Simulation summary

PET-MAD-S 1.6 (machine-learned potential) gives Al$_{3}$Rh$_{2}$W in P4/mmm a lowest optical phonon at the zone centre (negative if imaginary) of 107.8 cm⁻¹.
DFT (r2SCAN) gives LaZr2Ir2 in I4/mmm (at 3 GPa) a lowest optical phonon at the zone centre (negative if imaginary) of 78.59 cm⁻¹.
DFT-LDA predicts that SrTe in P63/mmc has a lowest optical phonon at the zone centre (negative if imaginary) of 83.90 cm⁻¹.
DFT (PBEsol) predicts that RhAg$_{2}$RbF$_{6}$ in R-3 has a lowest optical phonon at the zone centre (negative if imaginary) of 57.77 cm⁻¹, a mean electronic relative permittivity of 3.187, a long-wavelength refractive index (mean over directions) of 1.785 and a birefringence (extraordinary less ordinary index) of -0.020.
BEEF-vdW predicts that stannite-type SnHgCu$_{2}$S$_{4}$ (+1.5% biaxial strain in the (001) plane) has a lowest optical phonon at the zone centre (negative if imaginary) of 41.72 cm⁻¹.
PET-MAD-S 1.6 (machine-learned potential) gives YLaMg in Cmcm a lowest optical phonon at the zone centre (negative if imaginary) of 57.66 cm⁻¹.
PET-OMAD-S+D3(BJ) (machine-learned potential) predicts that Cs$_{2}$GeClBr$_{5}$ in I4mm has a lowest optical phonon at the zone centre (negative if imaginary) of 46.85 cm⁻¹.
MACE-MPA-0 (machine-learned potential) gives KInO2 in P63/mmc (+2% biaxial strain in the (11-20) plane) a lowest optical phonon at the zone centre (negative if imaginary) of 42.65 cm⁻¹.
HSE06+D3 predicts that 2H-WSe2 in P63/mmc has a lowest optical phonon at the zone centre (negative if imaginary) of 20.75 cm⁻¹.
DFT-LDA gives Zr$_{2}$S$_{2}$SeTe in P3m1 (+1.5% biaxial strain in the (0001) plane) a lowest optical phonon at the zone centre (negative if imaginary) of 30.00 cm⁻¹.
DFT (PBEsol) predicts that delta-SnAu in P6$_{3}$/mmc has a lowest optical phonon at the zone centre (negative if imaginary) of 53.40 cm⁻¹.
DFT (r2SCAN) gives In2AlGaP2Sb2 in Cm (-2.4% biaxial strain in the (010) plane, other dimensions held) a lowest optical phonon at the zone centre (negative if imaginary) of 39.59 cm⁻¹.
BEEF-vdW predicts that IrMoNbTi in F-43m has a lowest optical phonon at the zone centre (negative if imaginary) of 174.4 cm⁻¹.
MACE-MPA-0 (machine-learned potential) gives CaBi2O6 in P-31m (+1% biaxial strain in the (0001) plane, other dimensions held) a lowest optical phonon at the zone centre (negative if imaginary) of 70.50 cm⁻¹.
PET-OMAD-S (machine-learned potential) predicts that Hf4Au4InGa3 in P-43m (at 3 GPa) has a lowest optical phonon at the zone centre (negative if imaginary) of 81.40 cm⁻¹.
MACE-MPA-0 (machine-learned potential) predicts that PbO2 in Pnnm (at 3 GPa) (remark: doubtful) has a lowest optical phonon at the zone centre (negative if imaginary) of 32.16 cm⁻¹.